compound	space group	functional	remark	G_VRH [GPa]	Young's modulus (Voigt–Reuss–Hill average) [GPa]	C11 [GPa]	C12 [GPa]	C13 [GPa]	C33 [GPa]
PbCdSnSe₃	P3m1	DFT-PBEsol	-	23.86	63.18	90.70	43.11	47.39	80.77
Yb₃InN₂	P6₃/mmc	PET-OMat-S (machine-learned potential)	doubtful: it relaxed to a cell whose proportions differ from the given one's by over 8%	67.36	166.1	214.6	60.14	53.34	174.2
GaAl₄As₂Sb₃	I4̄m2	PET-OMat-S+D3(BJ) (machine-learned potential)	-	31.70	80.71	108.7	25.34	44.65	86.41
Rb₂Sc₂Sb₂S	I4/mmm	PET-MAD-S 1.6 (machine-learned potential)	-	19.25	47.23	88.55	18.14	7.09	40.02